Calculations on titanium dioxide (TiO2) [P21/m] with r²SCAN yield a shear modulus of 43 GPa and a Young's modulus of 107 GPa. Experiment gives TiO2 (phase not stated) a Young's modulus of 293 GPa. Experiment gives TiO2 (rutile, P42/mnm) a shear modulus of 112.4 GPa (ultrasonic).
Calculations on Ho3N4OP [I4/mcm] with r2SCAN+rVV10 yield a shear modulus of 136 GPa and a Young's modulus of 332 GPa.
With r²SCAN, we obtain for CsNb6O5(BO3)2 [P-3m1] a shear modulus of 31 GPa and a Young's modulus of 81 GPa.
Calculations on Ca6Mg23 [Fm-3m] with PBEsol yield a shear modulus of 18 GPa and a Young's modulus of 45 GPa.
Calculations on Ta15C13 [Immm] with PBEsol yield a shear modulus of 199 GPa and a Young's modulus of 495 GPa.
Calculations on Ca2GeI2Sr [Fddd] with r2SCAN+rVV10 yield a shear modulus of 16 GPa and a Young's modulus of 40 GPa.
With r2SCAN+rVV10, we obtain for BaGa3LiN4 [P42/m] a shear modulus of 80 GPa and a Young's modulus of 200 GPa.
Calculations on Ga3Ir8Li3Sn5Ta8 [R3m] with r²SCAN yield a shear modulus of 87 GPa and a Young's modulus of 227 GPa.